Ge2Hf3SiW3 [P-62m]; MACE-MPA-0 (machine-learned potential); Voigt–Reuss–Hill shear modulus 91.31 GPa; modulus of elasticity (Hill average) 238.3 GPa; second-order elastic constant C11 318.5 GPa; second-order elastic constant C12 141.8 GPa; second-order elastic constant C13 148.1 GPa; second-order elastic constant C33 321.2 GPa
MoV [Pm-3m]; LDA; second-order elastic constant C44 57.40 GPa; Hill-averaged Poisson ratio 0.356; longitudinal wave speed cL in a polycrystal 6.380 km s⁻¹; vt (polycrystal) 3.013 km s⁻¹; Debye temperature from elastic constants 422.2 K
AuB3 [P-6m2], constrained to the IrB3 lattice; HSE06; calculated bandgap 0.00 eV
IrRbTe2 [P-3m1]; PBEsol; calculated smallest direct gap 1.054 eV
Si2Sn3 [R-3m]; HSE06; ΔEf 0.14 eV/atom
GeSi3W2 [C2]; HSE06; calculated bandgap 0.00 eV
Cu2Ga2SeTe3 [C2]; HSE06 (remark: without LO-TO splitting); maximum zone-center phonon frequency (no LO-TO splitting) 227 cm-1
As2Mg2Zn [P3m1]; vdW-DF-cx; ΔEf -0.49 eV/atom
AgAsCl6Cs [C2]; r2SCAN; atomic volume 33.9 Å3/atom
Cu3S5SeY3 [P31m]; B3LYP; calculated smallest direct gap 2.022 eV
BaCu2InSn [I-4m2]; PBEsol; basal-plane ρλ 10.59 10⁻¹⁶ Ω m²; ρλ along the c-axis 23.59 10⁻¹⁶ Ω m²; Hill-averaged Poisson ratio 0.287; longitudinal wave speed cL in a polycrystal 3.693 km s⁻¹; vt (polycrystal) 2.020 km s⁻¹; Debye temperature from elastic constants 236.6 K
AlGaO3 [Cm]; r2SCAN; atomic volume 13.1 Å3/atom
Co2GeLaP [I4mm]; PBEsol; bulk modulus 125 GPa
B2CrMo [Amm2]; AM05; electronic density of states near the Fermi level (within about 0.2 eV) 0.598 states/eV per atom; average Fermi velocity 4.009 10⁵ m/s
Cu2HgSSnTe3 [Cm], under 1.5 GPa; HSE06 (remark: doubtful); calculated bandgap 0.51 eV
IO4Y3 [P4/mmm]; OFR2; atomic volume 17.5 Å3/atom
AsBiGa2 [I-42d]; PET-OMat-S (machine-learned potential); Voigt–Reuss–Hill shear modulus 27.65 GPa; modulus of elasticity (Hill average) 68.46 GPa; second-order elastic constant C11 69.45 GPa; second-order elastic constant C12 30.89 GPa; second-order elastic constant C13 30.90 GPa; second-order elastic constant C33 67.58 GPa
In2PBi [R3m]; r2SCAN (remark: doubtful: differences from other cells or methods may come from unequal k-meshes, smearings or other settings; without LO-TO splitting); maximum zone-center phonon frequency (no LO-TO splitting) 308 cm-1
CHfNTi [Pmm2]; HISS; calculated bandgap 0.00 eV
HfNi5 [Cmmm], -3% biaxial strain parallel to (100); r2SCAN; distance from Hf to its farthest first-shell neighbor 2.594 Å; lattice strain perpendicular to the (100) planes 3.545 %
L12 CrPd3 [Pm-3m]; PBEsol+DMFT; largest persistent d-electron local moment in the paramagnet 4.289 Bohr magnetons; largest instantaneous d-shell moment m_inst 4.384 Bohr magnetons
AlMoW2 [Ama2]; AM05; electronic density of states near the Fermi level (within about 0.2 eV) 0.430 states/eV per atom
MnTa2 [I4/mmm]; HSE06; lowest optical-branch frequency at the BZ center (negative for an imaginary mode) 149.4 cm-1
Cd5S2Te3 [I-4m2]; TASK; me* 0.15 m_e